DFT results

We ran r2SCAN meta-GGA on PtCo2FeN (P4/mmm) and found that its mass per unit volume is 11.51 g/cm³, its average nearest-neighbor distance is 2.052 Å, its unit cell dimension a is 3.765 Å, its lattice parameter c is 3.898 Å and its ⟨dNN⟩ (Pt site, 12-fold coordination) is 2.694 Å.

We ran r2SCAN meta-GGA on CuSiP2 (P-4m2) and found that its mass per unit volume is 3.627 g/cm³, its average nearest-neighbor distance is 2.257 Å, its unit cell dimension a is 3.533 Å, its lattice parameter c is 5.634 Å and its ⟨dNN⟩ (Cu site, 4-fold coordination) is 2.264 Å.

We ran r2SCAN meta-GGA on copper(II) hexafluorotitanate (Fm-3m) and found that its mass per unit volume is 3.260 g/cm³, its average nearest-neighbor distance is 1.884 Å, its unit cell dimension a is 7.715 Å and its ⟨dNN⟩ (Cu site, 6-fold coordination) is 1.988 Å.

When Pd2NiIr3Sc6 (Cmmm) is calculated with r2SCAN meta-GGA, the mass per unit volume is 9.172 g/cm³, the average nearest-neighbor distance is 2.777 Å, the unit cell dimension a is 4.503 Å, the b is 13.50 Å, the lattice parameter c is 6.659 Å and the avg. distance from Pd to its 14 NNs is 2.997 Å.

When MgLiNaCl4 (P2/m) is calculated with r2SCAN meta-GGA, the mass per unit volume is 2.146 g/cm³, the average nearest-neighbor distance is 2.551 Å, the unit cell dimension a is 6.336 Å, the b is 3.703 Å, the lattice parameter c is 6.841 Å and the interaxial angle β in the conventional cell is 109.1 deg.

We ran HSE06 hybrid DFT on Zn2Cs2AsP (C2/m) and found that its mass per unit volume is 4.637 g/cm³, its average nearest-neighbor distance is 2.860 Å, its unit cell dimension a is 24.60 Å, its b is 4.204 Å, its lattice parameter c is 7.287 Å and its interaxial angle β in the conventional cell is 107.2 deg.

We ran r2SCAN meta-GGA on Ga4AuAg5Ca2 (Immm) and found that its mass per unit volume is 7.795 g/cm³, its average nearest-neighbor distance is 2.762 Å, its unit cell dimension a is 5.333 Å, its b is 9.016 Å, its lattice parameter c is 9.705 Å and its avg. distance from Ag to its 8 NNs is 2.814 Å.

When RuLuRbH6 (F-43m) is calculated with r2SCAN meta-GGA, the mass per unit volume is 6.064 g/cm³, the average nearest-neighbor distance is 1.913 Å, the unit cell dimension a is 7.384 Å and the ⟨dNN⟩ (Rb site, 12-fold coordination) is 2.614 Å.

We ran r2SCAN meta-GGA on gallium (R-3m) and found that its mass per unit volume is 5.342 g/cm³, its average nearest-neighbor distance is 2.519 Å, its unit cell dimension a is 7.001 Å, its lattice parameter c is 18.38 Å and its mean first-shell distance ⟨R⟩ for the Ga site is 2.630 Å. Measurements on Ga (complex, Cmce) find a density of 5.91 g/cm³ (298 K).

When GaNiMg (I4mm) is calculated with DFT (PBEsol), the mass per unit volume is 5.885 g/cm³, the average nearest-neighbor distance is 2.531 Å, the unit cell dimension a is 3.075 Å, the lattice parameter c is 9.116 Å and the ⟨dNN⟩ (Ni site, 4-fold coordination) is 2.441 Å.

When Mg2SiGeP3Bi (P1) is calculated with r2SCAN meta-GGA, the mass per unit volume is 3.922 g/cm³, the average nearest-neighbor distance is 2.385 Å, the unit cell dimension a is 5.865 Å, the b is 6.034 Å, the lattice parameter c is 6.764 Å and the avg. distance from Si to its 3 NNs is 2.268 Å.

We ran r2SCAN+D3(BJ) on AlLa2SbTe6 (Cm) and found that its mass per unit volume is 5.493 g/cm³, its average nearest-neighbor distance is 2.916 Å, its unit cell dimension a is 21.48 Å, its b is 4.297 Å, its lattice parameter c is 7.864 Å and its interaxial angle β in the conventional cell is 96.78 deg.

We ran r2SCAN meta-GGA on CuAuAgSbTe4 (P222) and found that its mass per unit volume is 7.602 g/cm³, its average nearest-neighbor distance is 2.740 Å, its unit cell dimension a is 5.926 Å, its b is 5.974 Å, its lattice parameter c is 6.174 Å and its ⟨dNN⟩ (Sb site, 10-fold coordination) is 3.020 Å.

When SnCdNa2Te4 (I-4) is calculated with r2SCAN meta-GGA, the mass per unit volume is 4.260 g/cm³, the average nearest-neighbor distance is 2.859 Å, the unit cell dimension a is 7.236 Å, the lattice parameter c is 11.73 Å and the ⟨dNN⟩ (Te site, 4-fold coordination) is 2.956 Å.

When GaZn2Mo (P4/mmm) is calculated with r2SCAN meta-GGA, the mass per unit volume is 8.626 g/cm³, the average nearest-neighbor distance is 2.667 Å, the unit cell dimension a is 3.772 Å, the lattice parameter c is 4.012 Å and the ⟨dNN⟩ (Mo site, 12-fold coordination) is 2.724 Å.

We ran HSE06 hybrid DFT on Ba2TlTaO6 (Fm-3m) (+1.6% uniaxial strain along [001]) and found that its mass per unit volume is 8.394 g/cm³, its average nearest-neighbor distance is 2.200 Å, its distance from oxygen to the closest atom in its first coordination shell is 1.977 Å, its longest O bond length in the first coordination shell is 2.280 Å and its avg. transverse strain εT is -0.468 %.

We ran r2SCAN meta-GGA on Sc5Co4Pd (P4/mmm) and found that its mass per unit volume is 6.089 g/cm³, its lattice parameter c is 16.23 Å and its ⟨dNN⟩ (Pd site, 8-fold coordination) is 2.854 Å.

When V2Mg2I3Br5 (Cm) is calculated with r2SCAN+D3(BJ) (remark: not the ground state), the mass per unit volume is 4.430 g/cm³, the average nearest-neighbor distance is 2.701 Å, the unit cell dimension a is 13.16 Å, the b is 7.858 Å, the lattice parameter c is 9.158 Å and the interaxial angle β in the conventional cell is 132.5 deg.

When AlNbTiC (P-3m1) is calculated with r2SCAN meta-GGA, the mass per unit volume is 5.247 g/cm³, the average nearest-neighbor distance is 2.329 Å, the unit cell dimension a is 3.078 Å, the lattice parameter c is 13.87 Å and the shortest interatomic distance involving Al is 2.879 Å.

When PdTaSi (P-62m) is calculated with r2SCAN meta-GGA, the mass per unit volume is 11.66 g/cm³, the average nearest-neighbor distance is 2.498 Å, the unit cell dimension a is 6.397 Å, the lattice parameter c is 3.804 Å and the ⟨dNN⟩ (Ta site, 11-fold coordination) is 2.829 Å.

When SnCd2Mg (P4/mmm) is calculated with r2SCAN meta-GGA, the mass per unit volume is 6.758 g/cm³, the average nearest-neighbor distance is 3.139 Å, the unit cell dimension a is 4.439 Å, the lattice parameter c is 4.586 Å and the ⟨dNN⟩ (Cd site, 12-fold coordination) is 3.174 Å.

When Au2Nb3Ta (Amm2) is calculated with r2SCAN meta-GGA, the mass per unit volume is 13.42 g/cm³, the average nearest-neighbor distance is 2.811 Å, the unit cell dimension a is 3.634 Å, the b is 4.289 Å, the lattice parameter c is 13.55 Å and the ⟨dNN⟩ (Nb site, 14-fold coordination) is 3.042 Å.

We ran r2SCAN meta-GGA on ZnRhIr2 (Pmm2) and found that its mass per unit volume is 16.50 g/cm³, its average nearest-neighbor distance is 2.663 Å, its unit cell dimension a is 2.730 Å, its b is 3.779 Å, its lattice parameter c is 5.390 Å and its ⟨dNN⟩ (Zn site, 12-fold coordination) is 2.701 Å.

When PbSrBa2TeS3 (Pm) is calculated with r2SCAN meta-GGA, the mass per unit volume is 5.036 g/cm³, the average nearest-neighbor distance is 3.031 Å, the unit cell dimension a is 7.777 Å, the b is 4.514 Å, the lattice parameter c is 7.931 Å and the interaxial angle β in the conventional cell is 110.0 deg.